Calculated properties

When Pd impurity in ZrN (Fm-3m, cubic) (Δμ$_{i}$ ≤ 0 and vacancy E$_{f}$ ≥ 0 as the only bounds on the rich limits, no limits from other compounds) is calculated with PBEsol on r2SCAN geometries (remark: not checked against measurements), the equilibrium activation energy for diffusion by the interstitial mechanism, relative to its most stable site (Zr-rich limit) is 6.37 eV and the equilibrium activation energy for diffusion by the interstitial mechanism, relative to its most stable site (N-rich limit) is 7.68 eV. We ran RPBE on r2SCAN geometries on Pd impurity in Mo$_{3}$Si (Pm-3n, cubic) (Δμ$_{i}$ ≤ 0 and vacancy E$_{f}$ ≥ 0 as the only bounds on the rich limits, no limits from other compounds) (remark: not checked against measurements) and found that its equilibrium activation energy for diffusion by the interstitial mechanism, relative to its most stable site (Mo-rich limit) is 6.72 eV and its equilibrium activation energy for diffusion by the interstitial mechanism, relative to its most stable site (Si-rich limit) is 5.95 eV. When Cr impurity in Nb$_{4}$N$_{3}$ (I4/mmm, tetragonal) (Δμ$_{i}$ ≤ 0 and vacancy E$_{f}$ ≥ 0 as the only bounds on the rich limits, no limits from other compounds) is calculated with DFT-r2SCAN (remark: not checked against measurements), the equilibrium activation energy for diffusion by the interstitial mechanism, relative to its most stable site (Nb-rich limit) is 6.72 eV and the equilibrium activation energy for diffusion by the interstitial mechanism, relative to its most stable site (N-rich limit) is 8.34 eV. We ran optB86b-vdW on r2SCAN geometries on dissolved In in HfC (Fm-3m) (rich limits set by the pure elements or spontaneous vacancies, ignoring other compounds) (remark: not checked against measurements) and found that its equilibrium activation energy for diffusion by the interstitial mechanism, relative to its most stable site (Hf-rich limit) is 7.86 eV and its equilibrium activation energy for diffusion by the interstitial mechanism, relative to its most stable site (C-rich limit) is 8.72 eV. We ran DFT-r2SCAN on Pd impurity in TaN (P-6m2, hexagonal) (Δμ$_{i}$ ≤ 0 and vacancy E$_{f}$ ≥ 0 as the only bounds on the rich limits, no limits from other compounds) (remark: not checked against measurements) and found that its equilibrium activation energy for diffusion by the interstitial mechanism, relative to its most stable site (Ta-rich limit) is 10.33 eV and its equilibrium activation energy for diffusion by the interstitial mechanism, relative to its most stable site (N-rich limit) is 12.98 eV. We ran RPBE on r2SCAN geometries on Rh impurity in TiN (Fm-3m, cubic) (Δμ$_{i}$ ≤ 0 and vacancy E$_{f}$ ≥ 0 as the only bounds on the rich limits, no limits from other compounds) (remark: not checked against measurements) and found that its equilibrium activation energy for diffusion by the interstitial mechanism, relative to its most stable site (Ti-rich limit) is 5.35 eV and its equilibrium activation energy for diffusion by the interstitial mechanism, relative to its most stable site (N-rich limit) is 6.50 eV. We ran DFT-r2SCAN on dissolved Mg in VN (P-6m2) (rich limits set by the pure elements or spontaneous vacancies, ignoring other compounds) (remark: not checked against measurements; a structure wasn't relaxed in its final electronic state) and found that its equilibrium activation energy for diffusion by the interstitial mechanism, relative to its most stable site (V-rich limit) is 8.62 eV and its equilibrium activation energy for diffusion by the interstitial mechanism, relative to its most stable site (N-rich limit) is 11.33 eV. We ran RPBE on r2SCAN geometries on Ga impurity in TiB$_{2}$ (P6/mmm, hexagonal) (Δμ$_{i}$ ≤ 0 and vacancy E$_{f}$ ≥ 0 as the only bounds on the rich limits, no limits from other compounds) (remark: not checked against measurements; may not be converged with the cell's size; this route is in doubt) and found that its equilibrium activation energy for diffusion by the interstitial mechanism, relative to its most stable site (Ti-rich limit) is 9.33 eV and its equilibrium activation energy for diffusion by the interstitial mechanism, relative to its most stable site (B-rich limit) is 9.75 eV. We ran PBEsol on r2SCAN geometries on Ag impurity in Nb (Im-3m, cubic) (remark: the same calculation in r2SCAN missed its lab check) and found that its equilibrium activation enthalpy of interstitial diffusion, with its most stable site as the zero of energy is 4.15 eV. We ran PBEsol on r2SCAN geometries on dissolved Cd in TiC (Fm-3m) (rich limits set by the pure elements or spontaneous vacancies, ignoring other compounds) (remark: not checked against measurements) and found that its equilibrium activation energy for diffusion by the interstitial mechanism, relative to its most stable site (Ti-rich limit) is 8.01 eV and its equilibrium activation energy for diffusion by the interstitial mechanism, relative to its most stable site (C-rich limit) is 7.34 eV. When Si impurity in ZrC (Fm-3m, cubic) (Δμ$_{i}$ ≤ 0 and vacancy E$_{f}$ ≥ 0 as the only bounds on the rich limits, no limits from other compounds) is calculated with PBEsol on r2SCAN geometries (remark: not checked against measurements), the equilibrium activation energy for diffusion by the interstitial mechanism, relative to its most stable site (Zr-rich limit) is 5.58 eV and the equilibrium activation energy for diffusion by the interstitial mechanism, relative to its most stable site (C-rich limit) is 4.61 eV. When dissolved Ir in NbSi2 (P6222) (rich limits set by the pure elements or spontaneous vacancies, ignoring other compounds) is calculated with PBEsol on r2SCAN geometries (remark: not checked against measurements), the equilibrium activation energy for diffusion by the interstitial mechanism, relative to its most stable site (Nb-rich limit) is 3.66 eV and the equilibrium activation energy for diffusion by the interstitial mechanism, relative to its most stable site (Si-rich limit) is 5.00 eV. When Ta impurity in IrSi (Pnma, orthorhombic) (Δμ$_{i}$ ≤ 0 and vacancy E$_{f}$ ≥ 0 as the only bounds on the rich limits, no limits from other compounds) is calculated with optB86b-vdW on r2SCAN geometries (remark: not checked against measurements), the equilibrium activation energy for diffusion by the interstitial mechanism, relative to its most stable site (Ir-rich limit) is 3.69 eV and the equilibrium activation energy for diffusion by the interstitial mechanism, relative to its most stable site (Si-rich limit) is 4.10 eV. We ran optB86b-vdW on r2SCAN geometries on Ga impurity in Ni$_{3}$Si (Pm-3m, cubic) (Δμ$_{i}$ ≤ 0 and vacancy E$_{f}$ ≥ 0 as the only bounds on the rich limits, no limits from other compounds) (remark: not checked against measurements) and found that its equilibrium activation energy for diffusion by the interstitial mechanism, relative to its most stable site (Ni-rich limit) is 5.27 eV and its equilibrium activation energy for diffusion by the interstitial mechanism, relative to its most stable site (Si-rich limit) is 4.45 eV. When Ir impurity in V$_{2}$N (P-31m, trigonal) (Δμ$_{i}$ ≤ 0 and vacancy E$_{f}$ ≥ 0 as the only bounds on the rich limits, no limits from other compounds) is calculated with optB86b-vdW on r2SCAN geometries (remark: not checked against measurements), the equilibrium activation energy for diffusion by the interstitial mechanism, relative to its most stable site (V-rich limit) is 4.35 eV and the equilibrium activation energy for diffusion by the interstitial mechanism, relative to its most stable site (N-rich limit) is 6.00 eV. We ran RPBE on r2SCAN geometries on dissolved Li in Hf (P63/mmc) (remark: the same calculation in r2SCAN missed its lab check) and found that its equilibrium activation enthalpy of interstitial diffusion, with its most stable site as the zero of energy is 2.25 eV.